Computed values

According to r²SCAN, L12 MnNi3 (#221) (under biaxial strain of +1.6% in the (001) plane) has a density of states within about 0.2 eV of the Fermi energy of 0.495 states/eV per atom, a Fermi velocity averaged over the Fermi surface of 4.621 10⁵ m/s, a spin polarization near E_F of -28.32 %, a maximum atom-resolved spin moment of 3.642 μ_B, a strain energy of 4.317 meV/atom and a direction-averaged in-plane stress σ_ip (positive for tension) of 3.622 GPa. In the lab, unstrained MnNi3 (Pm-3m) shows an ordered moment of 3.2 μB (for Mn, ordered alloy).
According to GGA-PBEsol, Ge3Si2C (#156) (under biaxial strain of -1% in the (10-10) plane) has a density of states within about 0.2 eV of the Fermi energy of 0.089 states/eV per atom, a strain energy of 2.263 meV/atom and a direction-averaged in-plane stress σ_ip (positive for tension) of -2.048 GPa.